{"formula": "epsilon-molybdic anhydride", "case": "Mo-site Ge, 1/8 substitution", "xc": "DFT-LDA", "total magnetization of the cell [Bohr magnetons]": 2, "maximum spin magnetic moment on a single atom [Bohr magnetons]": 1.103}
{"formula": "ordered GaAs₀.₈Sb₀.₂", "sg": "No. 82", "case": "neutral Ga-on-Sb antisite defect, 40 atoms per supercell", "xc": "r2SCAN+D4", "remark": "doubtful", "total magnetization of the cell [Bohr magnetons]": 0.250, "maximum spin magnetic moment on a single atom [Bohr magnetons]": 0.037}